DFT results

hydrogenated amorphous silicon carbide (SiC:H) with 42% H (modelled as Si40C44H60), reaction Si-C + CH3OH → Si-OCH3 + H-C of one molecule with one Si-C bond, lowest found in a search over such bonds by rev-vdW-DF2 on r2SCAN+rVV10 geometries (remark: barely checked against measurements; the glass is a bond-switching model; probably about 0.2 eV too low, to judge by coupled cluster on molecules; the attacked bond doesn't fully break) => transition state energy E_TS (referenced to the free gas and pristine glass) 1.07 eV
amorphous GeSe2 network, reaction Ge-Se + H2S → Ge-SH + H-Se of one molecule with one Ge-Se bond, minimum over the sampled bonds of this type by PBE0-D3(BJ) on r2SCAN+rVV10 geometries (remark: barely checked against measurements; a learned potential made the glass; probably about 0.2 eV too low, to judge by coupled cluster on molecules; the attacked bond doesn't fully break) => transition state energy E_TS (referenced to the free gas and pristine glass) 0.34 eV
BPSG with an atomic ratio B:P:Si = 3:2:14 (modeled as Si28B6P4O75), reaction B-O + H2S → B-SH + H-O of one molecule with one B-O bond, one representative bond, r = 1.36 Å, attacked atom B (neighbors O ×3), leaving atom O (neighbors B ×1, Si ×1, bond angle 137°) by r2SCAN on r2SCAN+rVV10 geometries (remark: barely checked against measurements; the glass is a bond-switching model; probably about 0.2 eV too low, to judge by coupled cluster on molecules; the attacked bond doesn't fully break) => transition state energy E_TS (referenced to the free gas and pristine glass) 2.17 eV, E_TS − E(lowest state of the molecule beside the bond) 1.77 eV
α-cristobalite SiO2(101) with 4.9 single silanols per nm², reaction O-ZnMe* + O3 → O-Zn(OOOMe)* (oxidant's insertion; following O-H* + ZnMe2 → O-ZnMe* + CH4; the grafted Zn is bonded to one O of the surface), 1.63 nm² cell by ωB97M-V//r2SCAN+rVV10 (remark: not checked against measurements; a spin crossing wasn't calculated; one determinant describes ozone poorly) => ΔE‡ measured from the infinitely separated reactants -0.50 eV, ΔE‡_rev 2.45 eV
amorphous As2Se3 network, reaction Se-Se + HF → Se-F + H-Se of one molecule with one Se-Se bond, minimum over the sampled bonds of this type by rev-vdW-DF2 on r2SCAN+rVV10 geometries (remark: barely checked against measurements; a learned potential made the glass; probably about 0.2 eV too low, to judge by coupled cluster on molecules; the attacked bond doesn't fully break; a higher saddle may lie on the way) => transition state energy E_TS (referenced to the free gas and pristine glass) 1.24 eV
amorphous Si2N2O network, reaction Si-O + H2S → Si-SH + H-O of one molecule with one Si-O bond, single site chosen for a low-energy transition state: bond length 1.63 Å, Si under attack with 3 O and 1 N neighbors, departing O with 2 Si neighbors and a bond angle of 122° by PBE0-D3(BJ) on r2SCAN+rVV10 geometries (remark: barely checked against measurements; a learned potential made the glass; probably about 0.2 eV too low, to judge by coupled cluster on molecules; the attacked bond doesn't fully break) => transition state energy E_TS (referenced to the free gas and pristine glass) 1.04 eV, E_TS − E(lowest state of the molecule beside the bond) 1.14 eV
Si30C10O55H30 model of organosilicate glass (SiCOH) with a methyl-to-silicon ratio of 1:3, reaction Si-O + H2S → Si-SH + H-O of one molecule with one Si-O bond, one bond chosen as representative, 1.62 Å long, coordination 4 O at the attacked Si and 2 Si at the leaving O, angle at that O 136° by PBE0-D3(BJ) on r2SCAN+rVV10 geometries (remark: barely checked against measurements; the glass is a bond-switching model; probably about 0.2 eV too low, to judge by coupled cluster on molecules; the highest of 2 saddles) => transition state energy E_TS (referenced to the free gas and pristine glass) 1.82 eV, E_TS − E(lowest state of the molecule beside the bond) 2.28 eV
amorphous Zr2Al2O7 network, reaction Zr-O + H2 → Zr-H + H-O of one molecule with one Zr-O bond, one representative bond of length 2.16 Å between the attacked Zr (bound to 6 O) and the departing O (bound to 1 Al and 2 Zr, at 117° and 125° to the bond) by PBE0-D3(BJ) on r2SCAN+rVV10 geometries (remark: barely checked against measurements; a learned potential made the glass; other bonds change too; probably about 0.2 eV too low, to judge by coupled cluster on molecules; the search is unsure in glasses with a metal; the attacked bond doesn't fully break) => transition state energy E_TS (referenced to the free gas and pristine glass) 2.24 eV, E_TS − E(lowest state of the molecule beside the bond) 1.54 eV
glassy ZrO2, reaction Zr-O + H2S → Zr-SH + H-O of one molecule with one Zr-O bond, for cleavage of one 2.01 Å bond selected for a low transition-state energy, where the attacked Zr has 6 O neighbors and the departing O has 3 Zr neighbors, with angles of 99° and 151° to the bond at that O by rev-vdW-DF2 on r2SCAN+rVV10 geometries (remark: barely checked against measurements; a learned potential made the glass; other bonds change too; probably about 0.2 eV too low, to judge by coupled cluster on molecules; the search is unsure in glasses with a metal; the highest of 2 saddles; the attacked bond doesn't fully break; a higher saddle may lie on the way) => transition state energy E_TS (referenced to the free gas and pristine glass) 1.22 eV
β-Si3N4(0001) surface with 6.0 NH2 groups and 6.0 NH groups per nm², etch step (*N)2(*NH)SiCl + HCl(g) → (*N)(*NH)SiCl2 + *NH (HCl breaking the Si-N back bond (to *N)), lateral cell size: 1.50 nm² by HSE06-D3(BJ)//r2SCAN+rVV10 with a ωB97M-V cluster correction (remark: r2SCAN+rVV10 missed its lab check on barriers; a higher saddle may lie on the way; the saddle covers only part of the step) => transition-state energy minus the sum of the isolated reactant energies 2.11 eV, back-reaction barrier from an intermediate 0.23 eV
Si(100)-(2×1), with one Cl on each dimer atom, etch step (*Si)2(*SiCl)Si• + Cl2(g) → (*Si)2(*SiCl)SiCl + Cl(g) (the dangling bond taking Cl from Cl2), 1.18 nm² cell by r2SCAN+rVV10 (remark: this method missed its lab check on barriers; a higher saddle may lie on the way; semilocal DFT tends to lower or remove radicals' barriers; without the halogen atom's spin-orbit coupling) => transition-state energy minus the sum of the isolated reactant energies -0.14 eV
amorphous InGaZnO4 with 6.9 OH/nm², reaction O-H* + Si2Cl6 → O-Si(SiCl3)Cl2* + HCl (first ligand exchange; SiCl3 = trichlorosilyl), 1.16 nm² simulation cell by RPBE//r2SCAN+rVV10 (remark: r2SCAN+rVV10 missed its lab check on barriers; a barrierless path may exist; a higher saddle may lie on the way; a lower path may exist; one patch of a glass that a learned potential made) => ΔE‡ measured from the infinitely separated reactants 0.79 eV, reverse activation energy from the adsorbed products 0.61 eV
amorphous hydrogenated silicon with 10 at.% hydrogen content (simulated as H12Si108), reaction Si-H + CH3OH → Si-OCH3 + H2 of one molecule with one Si-H bond, one 1.5 Å Si–H bond picked for a low transition state, attacked Si bonded to H at 1.50 Å and Si at 2.35, 2.45 and 2.49 Å, leaving H bonded to 1 Si by rev-vdW-DF2 on r2SCAN+rVV10 geometries (remark: barely checked against measurements; a learned potential made the glass; other bonds change too; some cells of the glass have a lower form; probably about 0.2 eV too low, to judge by coupled cluster on molecules; counted from a lower form of the glass) => transition state energy E_TS (referenced to the free gas and pristine glass) 1.12 eV
amorphous La2Si2O7, reaction Si-O + H2 → Si-H + H-O of one molecule with one Si-O bond, lowest found in a search over such bonds by r2SCAN+rVV10 (remark: barely checked against measurements; a learned potential made the glass; probably about 0.2 eV too low, to judge by coupled cluster on molecules; the search is unsure in glasses with a metal; the attacked bond doesn't fully break) => transition state energy E_TS (referenced to the free gas and pristine glass) 1.20 eV
hydrogenated amorphous silicon carbonitride (a-SiCN:H, 21 at.% H, Si46N32C26H28 cell), reaction Si-H + HBr → Si-Br + H2 of one molecule with one Si-H bond, at one 1.49 Å bond picked for a low transition state, with the attacked Si bonded to H at 1.49, N at 1.81, C at 1.94 and C at 2.13 Å, and the leaving H to 1 Si by r2SCAN+rVV10 (remark: barely checked against measurements; the glass is a bond-switching model; this glass's gap and easiest reactions may be those of defects; probably about 0.2 eV too low, to judge by coupled cluster on molecules; the highest of 2 saddles) => transition state energy E_TS (referenced to the free gas and pristine glass) 0.03 eV, E_TS − E(lowest state of the molecule beside the bond) 0.56 eV
I-terminated Ge(100)-(2×1), one I per dimer atom, etch step (*Ge)2(*GeI)GeI + I(g) → (*Ge)2GeI2 + *GeI• (I• breaking the Ge-Ge dimer bond), in-plane supercell area: 1.28 nm2 by HSE06-D3(BJ)//r2SCAN+rVV10 with a ωB97M-V cluster correction (remark: r2SCAN+rVV10 missed its lab check on barriers; a barrierless path may exist; its electronic state is in doubt; semilocal DFT tends to lower or remove radicals' barriers; without the halogen atom's spin-orbit coupling) => relative energy of the transition state, with the separated reactants as zero 1.08 eV
sp²-bonded amorphous phase of BN, reaction B-N + H2S → B-SH + H-N of one molecule with one B-N bond, averaged over 3 representative bonds by r2SCAN+rVV10 (remark: barely checked against measurements; the glass is a bond-switching model; probably about 0.2 eV too low, to judge by coupled cluster on molecules; at some sites the attacked bond doesn't fully break; at some sites a higher saddle may lie on the way) => transition state energy E_TS (referenced to the free gas and pristine glass) 2.00 eV, E_TS − E(lowest state of the molecule beside the bond) 2.22 eV
a-SiO_x with x = 1.5 (simulation cell: Si44O66), reaction Si-Si + HCl → Si-Cl + H-Si of one molecule with one Si-Si bond, minimum over the sampled bonds of this type by PBE0-D3(BJ) on r2SCAN+rVV10 geometries (remark: barely checked against measurements; the glass is a bond-switching model; probably about 0.2 eV too low, to judge by coupled cluster on molecules) => transition state energy E_TS (referenced to the free gas and pristine glass) 0.86 eV
amorphous GeSe network, reaction Ge-Ge + CH3OH → Ge-OCH3 + H-Ge of one molecule with one Ge-Ge bond, averaged over 3 representative bonds by PBE0-D3(BJ) on r2SCAN+rVV10 geometries (remark: barely checked against measurements; a learned potential made the glass; probably about 0.2 eV too low, to judge by coupled cluster on molecules; many such bonds gave no path; at some sites the attacked bond doesn't fully break; at some sites it includes a lasting rearrangement of the glass) => transition state energy E_TS (referenced to the free gas and pristine glass) 2.18 eV
fluorinated bixbyite Y2O3(111), F areal density 3.1 × 10¹⁴ cm⁻², ligand transfer F* + TiCl4 → Cl* + TiFCl3, which hands Cl to a top Y atom (originally bonded to 3 O and 3 F), in-plane supercell area: 1.94 nm2 by RPBE//r2SCAN+rVV10 (remark: r2SCAN+rVV10 missed its lab check on barriers; the saddle covers only part of the step) => relative energy of the transition state, with the separated reactants as zero 0.23 eV